Simulation summary

compound & symmetry & case & functional & remark & result & measured \\
\hline
PtGeSe & Pca2$_{1}$ & - & r²SCANh & - & computed bandgap 1.00 eV & - \\
Co$_{3}$F$_{8}$ & C2/m & start: HSE06 & DFT (HSE06) & - & HSE06 band gap before the G0W0 quasiparticle correction 2.02 eV & - \\
Hf$_{2}$N (dihafnium nitride) & P4$_{2}$/mnm & - & r2SCAN & - & net magnetic moment μ 0.00 μB/atom & - \\
MgGeP$_{2}$ (magnesium germanium diphosphide) & Pna2$_{1}$ & - & HSE06 & - & computed E$_{g}$ (direct) 2.38 eV & MgGeP2 (sphalerite, F-43m): band gap = 2.0 eV \\
Ca5IrHg2 & Fmmm & - & r2SCAN & - & net magnetic moment μ 0.00 μB/atom & - \\
AgBi(SeO$_{4}$)$_{2}$ & I$\bar{4}$ & - & HSE06 & - & net magnetic moment μ 0.00 μB/atom & - \\
VCrH$_{4}$ & I4$_{1}$/amd & - & r2SCAN & - & net magnetic moment μ 0.00 μB/atom & - \\
BaNdB$_{8}$ & Cmmm & - & PBE & 4f moments left out & net magnetic moment μ 0.00 μB/atom & - \\
Fe$_{2}$C (diiron carbide) & P4$_{2}$/mnm & - & PBE & - & V/N 9.7 A^3/atom & - \\
CoMnO$_{4}$ & I4$_{1}$md & - & r²SCAN+U & - & largest altermagnetic splitting between spin-up and spin-down bands 0.32 eV; average altermagnetic (AM) splitting of opposite-spin bands 0.049 eV; energy gain of the most stable altermagnetic configuration over the lowest non-altermagnetic one 1.0 meV per magnetic atom & - \\
CsAuS$_{2}$ & P4/mbm & - & HSE06 & - & V/N 30.0 A^3/atom & - \\
Pd2ZrGa & Fm-3m & - & r2SCAN & - & net magnetic moment μ 0.00 μB/atom & - \\